First-principles data

Q: What does r2SCAN+rVV10 give for triclinic MgC20N2F28 (space group P-1, no. 2)?
A: The magnetic moment is 0.00 μ_B/atom.

Task: estimate the DFT (r2SCAN) result for Fe3Ni12Ge (space group Im-3m).
Answer: magnetic moment 1.07 μ_B/atom

Q: What does DFT (r2SCAN) give for orthorhombic UIr (space group Cmcm, no. 63) (remark: the magnetic order is undecided)?
A: The magnetic moment is 0.00 μ_B/atom.
When UIr (P21) is measured, the saturation moment per atom is 0.25 μB (ordered moment).

Task: estimate the DFT (r2SCAN) result for monoclinic Ti6VGa5 (space group P2/m, no. 10).
Answer: magnetic moment 0.00 μ_B/atom